[Cd(C3H2O4)(OH)(H2O)3]− in water, distorted trigonal bipyramidal, singlet, ligand bound by 1 carboxyl O; ligand, in any protonation state: malonate | ωB97M-V/SMD//B3LYP-D4 with no outer waters | Wiberg bond order of the Cd–O(carboxyl) bond: 0.12 | Cd–hydroxido Wiberg BO: 0.29 | Cd–Ow Wiberg bond index (min): 0.08 | max Wiberg BO for Cd–aqua bonds: 0.10